Q: What does revTPSS give for hexagonal MoSe2 [No. 187] (at a pressure of 1 GPa)?
A: The mean electron mass is 0.61 electron masses.
In experiments on MoSe2 (P63/mmc), the electron mass is 0.8 m_e (monolayer).

Q: What does r2SCAN meta-GGA give for triclinic GaAlBAs2P [No. 1] (P1 ordered phase, 56% dissimilar pairs) (remark: doubtful)?
A: The mean electron mass is 0.40 electron masses.

Task: estimate the r2SCAN+D3(BJ)-ATM result for orthorhombic GeH3Cl [No. 36].
Answer: mean electron mass 0.57 electron masses

Q: What does DFT (PBEsol) give for orthorhombic Zn2PtO4 [No. 65]?
A: The mean electron mass is 0.28 electron masses.

Task: estimate the DFT (PBEsol) result for tetragonal SrZrN2 [No. 122] (at a pressure of 4.5 GPa).
Answer: mean electron mass 0.66 electron masses

Q: What does HSE06 hybrid DFT give for trigonal RbLiGeF6 [No. 149]?
A: The mean electron mass is 0.63 electron masses.

Q: What does rVV10 give for triclinic C10H18Br2Sb4Te2Sn [No. 2]?
A: The mean electron mass is 0.71 electron masses.

Task: estimate the DFT (PBEsol) result for trigonal Li2CdSTe [No. 156].
Answer: mean electron mass 0.16 electron masses

Q: What does DFT (PBEsol) give for cubic perovskite BaTiO3 ((001)-plane biaxial strain: -2.4%)?
A: The mean electron mass is 0.56 electron masses.
Experiment gives BaTiO3 (P4mm) an electron mass of 6.5 m_e (n-type).

Q: What does mTASK give for trigonal In2AlPAs2 [No. 156] (at a pressure of 3 GPa)?
A: The mean electron mass is 0.12 electron masses.

Task: estimate the r2SCAN meta-GGA result for Ag2GeS3 [Cc].
Answer: mean electron mass 0.16 electron masses

Task: estimate the rVV10 result for C6H9N3S2 [P21] (+2.4% biaxial strain in the (001) plane, other dimensions held) (remark: doubtful: the cell isn't fully relaxed).
Answer: mean electron mass 1.99 electron masses

Q: What does optB88-vdW give for Hf2TiSiO8 [P2/m] (at 9 GPa)?
A: The mean electron mass is 1.27 electron masses.

Task: estimate the HSE06 hybrid DFT result for orthorhombic MgCd3SeTe3 [No. 38].
Answer: mean electron mass 0.12 electron masses

Task: estimate the r2SCAN meta-GGA result for Rb2Al2BiAsH2 [Pm] (-0.8% uniaxial strain along [010]).
Answer: mean electron mass 0.15 electron masses

Task: estimate the vdW-DF-cx result for triclinic N [No. 2] (at a pressure of 1 GPa).
Answer: mean electron mass 1.19 electron masses